compound & system & theory & remark & reaction energy from the separated reactants to the adsorbed products [eV] & ΔE$_{rxn}$ (separated reactants → separated products) [eV] \\
\hline
F-terminated amorphous HfO$_{2}$ (6.7 F nm⁻²) & reaction F* + HfCl4 → Cl* + HfFCl3 at a full inhibitor layer of aniline (bound by aniline → aniline*; 3.3 per nm²), cell footprint 1.19 nm² & ωB97M-V//r²SCAN+rVV10 & not checked against measurements; one patch of a glass that a learned potential made; the slab has a lower form & -0.74 & -0.08 \\